First-principles data

AlAsInP (I212121), neutral missing P atom, pure-element reservoirs, 32-atom supercell
functional: SevenNet-l3i5 (machine-learned potential)
E_f: 2.85 eV